Calculated properties

| crystal | symmetry | case | functional | result |
|---|---|---|---|---|
| TlSr2CaCu2O7 | P4/mmm | (201) surface | r²SCAN | surface energy σ 1.1 J m-2 |
| half-Heusler LiAlSi | - | - | AFQMC on cohesion (with the RPA's size correction) | atomisation energy per atom calculated with AFQMC 3.57 eV per atom; correlation fraction of the cohesive energy (E_coh^corr/E_coh) 40 % |
| Co8Cu | No. 139 | - | r²SCAN | magnetic moment per atom 1.6 μB/atom |
| Rb2Na2CeO4 | No. 12 | - | HSE06 | volume per atom 19 Å³/atom |